Calculated properties

rutile germania [P4_2/mnm], Hf_Ge, lowest formation energy configuration for each q; DD-r2SCAN (remark: not checked against measurements); algebraically smallest eigenvalue of Pij, the elastic dipole tensor, in the 0 charge state (positive if the crystal expands) 12.3 eV; median of the three elastic dipole tensor eigenvalues for the defect with charge 0 (positive when the crystal tends to expand) 20.3 eV; largest eigenvalue of the defect force-dipole tensor at charge 0 (positive when the defect expands the lattice) 23.9 eV
gas-phase dissociation AlCpCl2⁻ (rearranged) → AlCpCl⁻ (rearranged) + Cl; ωB97M-V//ωB97X-D3(BJ) (remark: not checked against measurements); ΔE_diss(0 K) 3.56 eV